Calculated properties

Ru(0001) with adsorbed CHCCHCC
functional: r²SCAN+rVV10//rev-vdW-DF2
remark: the same calculation in rev-vdW-DF2 missed its lab check
formation energy (reference species: CH4(g), H2(g)): 5.71 eV